First-principles data

Crystal  Symmetry  System  Method  Remark  Result  experiment
HfAu$_2$Al  Fm$\bar{3}$m  point defect Zn$_\text{Au}$, sublattice concentration 1/16  r²SCAN  doubtful  substitution energy 0.88 eV  -
Ca$_3$Zn$_2$Ga  P$\bar{3}$m1  (11$\bar{2}$0)-oriented surface, 7.7-Å-thick slab  BEEF-vdW  -  computed electronic band gap 0.00 eV  -
Ca$_2$Rh  I4/mcm  neutral point defect Vac$_\text{Rh}$, 24-atom host supercell  HSE  -  D(E) averaged from about 0.4 eV below to about 0.4 eV above E$_F$ 0.455 states/eV per atom  -
Be26AsTe27  F-43m  -  r²SCAN  doubtful  maximum local spin moment 0.160 μ_B  -
LiBa2AlS4  P21/m  -  PET-OMat-S (machine-learned potential)  -  lowest optical-branch frequency at the BZ center (negative for an imaginary mode) 16.33 1/cm  -
beta-Cr2N  P-31m  In substituting for Cr, 1 in 18  HISS+SOC  -  D(E) averaged from about 0.4 eV below to about 0.4 eV above E$_F$ 0.250 states/eV per atom  -
HgP$_2$  Cm  point defect Sb$_\text{P}$ (site 2 of 2), sublattice concentration 1/24  MACE-MPA-0+D3(BJ) (machine-learned potential)  -  substitution energy 0.26 eV  -
Cd4ZnTe5  I-4  (100) surface, 10.1 Å film  r²SCAN  -  conduction band minimum below the vacuum level 3.95 eV  -
cubic Mg$_3$N$_2$  -  point defect Ge$_\text{Mg}$, sublattice concentration 1/24  vdW-DF-cx  -  computed largest E$_g$ near the Fermi energy 0.776 eV; computed electronic gap between occupied and empty levels 0.396 eV  undoped Mg3N2 (anti-bixbyite, Ia-3): band gap = 2.8 eV
NiSbAs  Pmn21  (100) surface, 9.3 Å film  HSE03+SOC  -  computed electronic band gap 0.00 eV  -
LiAlSe2  Pna21  neutral Se vacancy (site 2 of 2), 32-atom cell, from the pure elements  DFT-LDA  doubtful: it includes the strain energy of another functional's geometry  defect formation enthalpy ΔH$_f$ 3.33 eV  -
CdSnWO$_6$  P4$_2$nm  (100)-oriented surface, 4.8-Å-thick slab  HISS  -  computed E$_g$^dir 5.044 eV  -